DFT results

According to RPA@PBEsol//r2SCAN+rVV10, the reaction O(surface) + 2 HCl(g) → 2 Cl(surface) + H2O(g) on bare tetragonal SrTiO3(001), TiO2-ended, after 7.4 O per nm² were each replaced by 2 Cl (1.21 nm² cell) (remark: not checked against measurements; a rebuilt layer, which a real surface needn't reach) has a mean ΔE_rxn from zero up to this coverage of -1.06 eV.

At the rev-vdW-DF2//r2SCAN+rVV10 level, the reaction 1/2 O2(g) → O(surface) on 2.4 O per nm² adsorbed on fully H-capped Ge(111) (one H on every topmost Ge) (1.25 nm² cell) (remark: r2SCAN+rVV10 missed its lab check on metals) shows a mean ΔE_rxn from zero up to this coverage of -2.54 eV and a mean reaction energy between 1.6 nm⁻² and this coverage of -2.57 eV.

At the r2SCAN+rVV10 level, the reaction HF(g) → F(surface) + 1/2 H2(g) on initially bare Si(111), with adatoms and rest atoms (2×2), after adsorbing 15.6 F per nm² (1.53 nm² cell) (remark: this method missed its lab check on metals; a rebuilt layer, which a real surface needn't reach) shows a mean ΔE_rxn from zero up to this coverage of -1.65 eV.